crystal & space group & case & functional & remark & result & experiment \\
\hline
TiMnS4 & P2/m & sheet, 2 layers & BEEF-vdW & - & net spin moment 0.49 μ_B/atom & - \\
tetragonal AlNi2V(110) & P4/mmm & 3.7 Å thick film & LDA & - & E_vac − EF 4.58 eV & - \\
triclinic FrGaSSe & P-1 & - & PBEsol & - & conduction-band effective mass 0.24 m0 & - \\
SrPtAl2 & R-3m & neutral Pt-on-Al antisite, 32-atom cell, from the pure elements & PBEsol & doubtful & E_f -0.18 eV & - \\
hexagonal GeHf2Sb & P63/mmc & Ge-site Ga (Ga(Ge)), 1 out of 8 & HSE06 & doubtful & substitution energy E_sub 0.97 eV & - \\
hexagonal Al3AuSi2Y3 & P-62m & - & r2SCAN & - & cell parameter a 6.950 Å; c-axis lattice parameter 4.250 Å; crystallographic density Dx 5.611 g/cm^3; mean nearest-neighbour (NN) spacing 2.766 Å; shortest interatomic distance d_min 2.695 Å & - \\
Si7C2Ge5 & C2 & - & r2SCANh & - & computed widest band gap in the vicinity of the Fermi level 1.134 eV; computed electronic gap between occupied and empty levels 1.134 eV & - \\
Ga5As4Sb & I-4m2 & neutral As vacancy (site 1 of 2), 30-atom cell, from the pure elements & r2SCAN & - & E_f 3.70 eV & - \\
orthorhombic VSe (vanadium monoselenide) & Cmcm & vanadium-site Ta (Ta(V)), 1 out of 16 & PET-OMat-S (machine-learned potential) & doubtful & substitution energy E_sub 0.90 eV & - \\
orthorhombic Au2I4RbTl(001) & I222 & 13.0 Å thick film & HISS+SOC & - & computed minimum direct energy gap 3.459 eV & - \\
tetragonal Ru2Y3Zn & P4/mmm & - & HSE06 & doubtful: it includes the strain energy of another functional's geometry & formation enthalpy -0.46 eV per atom & - \\
ZnO & Pm-3n & neutral O interstitial, 24-atom cell & PBEsol & - & computed widest band gap in the vicinity of the Fermi level 0.981 eV; computed electronic gap between occupied and empty levels 0.981 eV & undoped ZnO (P63mc): band gap = 3.3 eV (298 K) \\
Ag9Cu & P4/m & (101) surface, 6.8 Å film & HSE06 & doubtful: the k-mesh, or the interpolation on it, may be too coarse & near-Fermi-level density of states (DOS, window half-width ≈ 0.2 eV) 0.227 states/eV per atom & - \\
KHI2 & I4/mcm & - & HSE12s & - & conduction-band effective mass 0.31 m0 & - \\
rhombohedral LaMgPd4Sc2 & R-3m & Sc-site Ti (Ti(Sc)), 1 out of 8 & HSE06 & - & near-Fermi-level density of states (DOS, window half-width ≈ 0.4 eV) 0.550 states/eV per atom & - \\
monoclinic MgSi2SrZn2 & C2/m & - & GAM & - & near-Fermi-level density of states (DOS, window half-width ≈ 0.4 eV) 0.220 states/eV per atom & - \\
tetragonal BiLa6Sn & P4/mmm & neutral Sn antisite on the Bi site (Sn(Bi)), 32-atom cell, chemical potentials of the pure elements & r2SCAN & - & E_f 0.19 eV & - \\
tetragonal AgAu6 & P4/mmm & Ag-site Ni (Ni(Ag)), 1 out of 4 & LDA & doubtful: it includes the strain energy of another functional's geometry & substitution energy E_sub 0.43 eV & - \\
rhombohedral AgBiSn(10-11) & R-3m & 11.5 Å thick film & r2SCAN & - & γ_surf 0.49 J m-2 & - \\
monoclinic In2N7Sc4Y & C2/m & Sc-site Pb (Pb(Sc)) (site 2 of 2), 1 out of 8 & HSE06 & - & computed widest band gap in the vicinity of the Fermi level 1.149 eV; computed electronic gap between occupied and empty levels 0.579 eV; total spin magnetic moment of the cell 1 μB; maximum site-projected spin moment 0.206 μB & - \\
Na5HCl4 & R-3m & (11-20) surface, 5.8 Å film & PBEsol+D3 & - & CBM depth below vacuum 1.34 eV & - \\
hexagonal AlIn2N3 & P63mc & Al-site Ga (Ga(Al)), 1 out of 8 & r2SCAN & - & substitution energy E_sub 1.70 eV & - \\
Ta4CoAl & P4/mcc & (110) surface, 8.8 Å film & r2SCAN & - & γ_surf 2.98 J m-2 & - \\
monoclinic AlGaP2(001) & P21/m & 19.3 Å thick film & GAM & - & ionization potential 4.84 eV & - \\
tetragonal Al4Ru5Ti & P4/mmm & neutral Ru antisite on the Al site (Ru(Al)) (site 1 of 2), calculated in a cell of 40 atoms & PBEsol & - & near-Fermi-level density of states (DOS, window half-width ≈ 0.4 eV) 0.673 states/eV per atom & - \\
orthorhombic AuLi2Sn2 & Fddd & Au-site Ag (Ag(Au)), 1 out of 6 & HSE06 & - & near-Fermi-level density of states (DOS, window half-width ≈ 0.4 eV) 0.212 states/eV per atom & - \\
monoclinic AgInO8Se2 & C2/m & O-site F (F(O)) (site 2 of 3), 1 out of 32 & HSE06 & - & substitution energy E_sub -0.05 eV & - \\
MgLa2Y & P4mm & neutral La vacancy (next to 8 La and 4 Mg), 32-atom cell & r2SCAN-L & - & near-Fermi-level density of states (DOS, window half-width ≈ 0.4 eV) 1.289 states/eV per atom & - \\
tetragonal CeRuSi3(100) & I4mm & 6.2 Å thick film & r2SCAN & - & γ_surf 1.49 J m-2 & - \\
tetragonal AlCa2O4 & I4/mmm & Al-site Si (Si(Al)), 1 out of 5 & HSE12 & - & near-Fermi-level density of states (DOS, window half-width ≈ 0.4 eV) 0.409 states/eV per atom & - \\
tetragonal AlAs5Ga2In2(100) & I-4m2 & 4.1 Å thick film & r2SCAN & - & computed minimum direct energy gap 1.651 eV & - \\
Ba3MgLa3Se8 & R-3m & neutral Ba vacancy, 30-atom cell, from the pure elements & r2SCAN+SOC & doubtful: it includes the strain energy of another functional's geometry & E_f 2.60 eV & - \\